mBEEF run on Sn5Si6Ge [P1] (remark: doubtful: it includes the strain energy of another functional's geometry) finished: energy of mixing from SiGe and SnSi in the P21 structure = -4.820 meV/atom
DFT (LDA) run on GeSi₃Sn₂ [No. 4] (remark: doubtful: it includes the strain energy of another functional's geometry) finished: energy of mixing from SiGe and SnSi in the P21 structure = -2.013 meV/atom